DFT results

anisotropic Eliashberg theory in r2SCAN run on NaSrPtH6 (F-43m) finished: anisotropic Eliashberg T_c (r2SCAN) = 0.5 K
anisotropic Eliashberg theory in r2SCAN run on NaRh₃B₂ (P6/mmm, no. 191) finished: anisotropic Eliashberg T_c (r2SCAN) = 1.1 K
anisotropic Eliashberg theory in r2SCAN run on TiAl₂Si (I4/mmm, no. 139) finished: anisotropic Eliashberg T_c (r2SCAN) = 2.9 K
anisotropic Eliashberg theory in r2SCAN run on ScPd₂Be₂Al (Cmmm, no. 65) finished: anisotropic Eliashberg T_c (r2SCAN) = 6.1 K
anisotropic Eliashberg theory in r2SCAN run on Pt6ZnGa (Fm-3m) finished: anisotropic Eliashberg T_c (r2SCAN) = 2.4 K
anisotropic Eliashberg theory in r2SCAN run on PtCdPb (F-43m, no. 216) finished: anisotropic Eliashberg T_c (r2SCAN) = 0.0 K
anisotropic Eliashberg theory in r2SCAN run on ZrTc₂ (Fd-3m, no. 227) finished: anisotropic Eliashberg T_c (r2SCAN) = 20.8 K [measured: ZrTc2 (C14, P63/mmc): superconducting temperature = 7.6 K]
anisotropic Eliashberg theory in r2SCAN run on B2 RhBe finished: anisotropic Eliashberg T_c (r2SCAN) = 0.6 K
anisotropic Eliashberg theory in r2SCAN run on ThBiPo (P4/nmm, no. 129) finished: anisotropic Eliashberg T_c (r2SCAN) = 0.0 K
anisotropic Eliashberg theory in r2SCAN run on YScS2 (R-3m) finished: anisotropic Eliashberg T_c (r2SCAN) = 6.7 K
anisotropic Eliashberg theory in r2SCAN run on OsRhAs₂ (Pmn2₁, no. 31) finished: anisotropic Eliashberg T_c (r2SCAN) = 2.3 K
anisotropic Eliashberg theory in r2SCAN run on Sr₄NiPtCu₂ (P-6m2, no. 187) finished: anisotropic Eliashberg T_c (r2SCAN) = 0.0 K
anisotropic Eliashberg theory in r2SCAN run on NaThRuH₆ (F-43m, no. 216) finished: anisotropic Eliashberg T_c (r2SCAN) = 0.5 K
anisotropic Eliashberg theory in r2SCAN run on ThPd₂Ge₂ (I4/mmm, no. 139) finished: anisotropic Eliashberg T_c (r2SCAN) = 0.9 K
anisotropic Eliashberg theory in r2SCAN run on SrPtC₃ (P6/mmm, no. 191) finished: anisotropic Eliashberg T_c (r2SCAN) = 0.0 K
anisotropic Eliashberg theory in r2SCAN run on ScAg2 (I4/mmm) finished: anisotropic Eliashberg T_c (r2SCAN) = 0.0 K
anisotropic Eliashberg theory in r2SCAN run on Lu₂RuZn (P4/mmm, no. 123) finished: anisotropic Eliashberg T_c (r2SCAN) = 0.5 K
anisotropic Eliashberg theory in r2SCAN run on Th₄Si₃Te₂ (P-3m1, no. 164) finished: anisotropic Eliashberg T_c (r2SCAN) = 0.0 K
anisotropic Eliashberg theory in r2SCAN run on TiRuRhIn (R-3m, no. 166) finished: anisotropic Eliashberg T_c (r2SCAN) = 0.0 K
anisotropic Eliashberg theory in r2SCAN run on D022-TiGa3 (I4/mmm) finished: anisotropic Eliashberg T_c (r2SCAN) = 0.0 K
anisotropic Eliashberg theory in r2SCAN run on YMgPb (I4/mmm, no. 139) finished: anisotropic Eliashberg T_c (r2SCAN) = 0.0 K
anisotropic Eliashberg theory in r2SCAN run on LiOs2Be7Si2 (P3m1) finished: anisotropic Eliashberg T_c (r2SCAN) = 4.2 K
anisotropic Eliashberg theory in r2SCAN run on LaYSn6 (Fm-3m) finished: anisotropic Eliashberg T_c (r2SCAN) = 6.0 K
anisotropic Eliashberg theory in r2SCAN run on Nb2CN (R-3m) finished: anisotropic Eliashberg T_c (r2SCAN) = 9.3 K
anisotropic Eliashberg theory in r2SCAN run on Li2MgB2 (P-6m2) finished: anisotropic Eliashberg T_c (r2SCAN) = 37.9 K
anisotropic Eliashberg theory in r2SCAN run on LiRh3H8 (Pm-3m) finished: anisotropic Eliashberg T_c (r2SCAN) = 29.2 K
anisotropic Eliashberg theory in r2SCAN run on Pt₄PbSb₇ (R3, no. 146) finished: anisotropic Eliashberg T_c (r2SCAN) = 0.0 K
anisotropic Eliashberg theory in r2SCAN run on half-Heusler CuCdSb finished: anisotropic Eliashberg T_c (r2SCAN) = 0.0 K
anisotropic Eliashberg theory in r2SCAN run on CeIrPt₄Si (P4/mmm, no. 123) finished: anisotropic Eliashberg T_c (r2SCAN) = 0.0 K
anisotropic Eliashberg theory in r2SCAN run on RhAs (Pnma) finished: anisotropic Eliashberg T_c (r2SCAN) = 0.8 K [measured: superconducting temperature = 0.58 K (B31)]
anisotropic Eliashberg theory in r2SCAN run on LuRu₂Si₂ (I4/mmm, no. 139) finished: anisotropic Eliashberg T_c (r2SCAN) = 0.0 K
anisotropic Eliashberg theory in r2SCAN run on SrAg₂Si₂ (I4/mmm, no. 139) finished: anisotropic Eliashberg T_c (r2SCAN) = 0.0 K